{"formula": "CHC(O)NC adsorbed on Ru(10-15)", "xc": "rev-vdW-DF2", "C-O bond length of the adsorbed species [angstrom]": 1.28}
{"formula": "adsorbed CH₃CH(CH)O on Si–Ti-terminated C54-TiSi₂(131) (lattice constants ordered a < b < c)", "xc": "rev-vdW-DF2", "C-O bond length of the adsorbed species [angstrom]": 1.43}